First-principles data

BaNiCu2 intermetallic [R3m, no. 160], (11-20) facet, 8.3 Å film | DFT-PBEsol | work function: 2.96 eV
Sr4Zn intermetallic [I4/m, no. 87], (101) facet, 3.7 Å film | DFT (r2SCAN) | work function: 2.61 eV
CoCu6Al [R-3m], (11-20) surface, 10.1 Å film | HISS (remark: doubtful) | work function: 4.68 eV
Y2ZnIn, (110) film, about 10 Å thick, with Pb for the outermost In | hybrid DFT (HSE06) | work function: 3.67 eV